DFT results

Task: estimate the r2SCAN shifted to the HSE06 gap result for SrCPH6I3 in Pm.
Answer: onset of direct absorption at 1 per μm 5.06 eV, calculated onset above band gap 0.41 eV, onset of direct absorption at 10 per μm 5.42 eV, direct absorption at 589 nm 0.00 per μm and efficiency of an ideal solar cell 0.5 μm thick by direct absorption 0.0 %

Q: What does r2SCAN+rVV10 shifted to the HSE06 gap give for Ra2HgO2I2 in C2/m?
A: The onset of direct absorption at 1 per μm is 4.37 eV, the calculated onset above band gap is 0.24 eV, the onset of direct absorption at 10 per μm is 4.85 eV, the direct absorption at 589 nm is 0.00 per μm and the efficiency of an ideal solar cell 0.5 μm thick by direct absorption is 0.0 %.

Q: What does r2SCAN+rVV10 shifted to the HSE06 gap give for KTbS2 in R-3m (remark: 4f levels left out)?
A: The onset of direct absorption at 1 per μm is 3.92 eV, the calculated onset above band gap is 0.72 eV, the onset of direct absorption at 10 per μm is 4.00 eV, the direct absorption at 589 nm is 0.00 per μm and the efficiency of an ideal solar cell 0.5 μm thick by direct absorption is 0.1 %.

Q: What does r2SCAN+rVV10 shifted to the HSE06 gap give for Cs4Ga2S5 in P-1?
A: The onset of direct absorption at 1 per μm is 4.15 eV, the calculated onset above band gap is 0.23 eV, the onset of direct absorption at 10 per μm is 4.60 eV, the direct absorption at 589 nm is 0.00 per μm and the efficiency of an ideal solar cell 0.5 μm thick by direct absorption is 0.0 %.

Q: What does r2SCAN+rVV10 shifted to the HSE06 gap give for CsGaI4 in I-4?
A: The onset of direct absorption at 1 per μm is 3.96 eV, the calculated onset above band gap is 0.34 eV, the onset of direct absorption at 10 per μm is 4.03 eV, the direct absorption at 589 nm is 0.00 per μm and the efficiency of an ideal solar cell 0.5 μm thick by direct absorption is 0.0 %.

Q: What does r2SCAN shifted to the HSE06 gap + spin-orbit coupling give for LaBiAl2O6 in Imm2?
A: The onset of direct absorption at 1 per μm is 4.49 eV, the calculated onset above band gap is 0.28 eV, the onset of direct absorption at 10 per μm is 4.71 eV, the direct absorption at 589 nm is 0.00 per μm and the efficiency of an ideal solar cell 0.5 μm thick by direct absorption is 0.0 %.

Task: estimate the r2SCAN+rVV10 shifted to the HSE06 gap result for Ag2Cu(SeO3)2 in C2/m.
Answer: onset of direct absorption at 1 per μm 2.83 eV, calculated onset above band gap 0.01 eV, onset of direct absorption at 10 per μm 3.26 eV, direct absorption at 589 nm 0.00 per μm and efficiency of an ideal solar cell 0.5 μm thick by direct absorption 5.7 %

Task: estimate the r2SCAN shifted to the HSE06 gap result for Ho3AuO6 in P-1 (remark: 4f levels left out).
Answer: onset of direct absorption at 1 per μm 3.69 eV, calculated onset above band gap 0.14 eV, onset of direct absorption at 10 per μm 4.24 eV, direct absorption at 589 nm 0.00 per μm and efficiency of an ideal solar cell 0.5 μm thick by direct absorption 0.6 %